InAlWO6 (space group P-31c) (-2.4% biaxial strain in the (11-20) plane) was studied in r2SCAN, where its unit-cell parameter a equals 4.926 Å, its cell length c equals 8.973 Å, its density ρ equals 7.275 g/cm^3, its average nearest-neighbor distance equals 1.914 Å, its shortest bond length from O to its first coordination sphere equals 1.868 Å and its distance from oxygen to the furthest atom in its first coordination sphere equals 1.929 Å.
Within r2SCAN, In2Sb7 (space group P-31m) is found to have a formation enthalpy of 0.26 eV/atom.